DFT results

1. Ga2GeSe (I-42d): DFT-PBEsol Debye temperature from elastic wave velocities 289.2 K
2. BaSr2NiO4 (C2/c): vdW-DF-cx (remark: doubtful: it includes the strain energy of another functional's geometry) enthalpy of formation -2.5 eV per atom